First-principles data

Q: What does optB86b-vdW on r2SCAN geometries give for Fe_W in W2N (I41/amd) (remark: not checked against measurements; the host's order may not be its lowest)?
A: The dissolution energy of Fe with elemental bulk Fe and W as reference states is -0.16 eV.

Q: What does HSE06 at r2SCAN's lattice give for the N_As-S_As associate in GaAs (charge +1, Cs symmetry, local vibrational mode: the 3rd highest of 3) (remark: the cell may be too small)?
A: The vibrational wavenumber in the harmonic approximation using a cell with 64 sites and a single k point is 438 1/cm.